{"formula": "BeCu2SnTe4", "sg": "I-4", "xc": "r2SCAN meta-GGA", "cell volume per atom [Å³ per atom]": 27.1}